Calculated properties

formula & symmetry & method & average electron effective mass [m_0] \\
\hline
C$_{12}$H$_{12}$CdO$_{6}$ & C2/c & r2SCAN+rVV10 & 5.40 \\
Li$_{4}$GaRuO$_{6}$ & C2 & r2SCAN & 5.20 \\
antimony telluroiodide & C2/m & r2SCAN+rVV10 & 0.29 \\
Ag2In2SiSe6 & Cc & r2SCAN+rVV10 & 0.17 \\
C15H17N3O5 & P21 & r2SCAN+rVV10 & 16.00 \\
PbLa$_{2}$Cl$_{8}$ & C2/m & r2SCAN+rVV10 & 8.70 \\
K2AgAuS2 & C2/m & r2SCAN+rVV10 & 0.46 \\
K2ScPuTe4 & P2/m & r2SCAN+rVV10 & 8.80 \\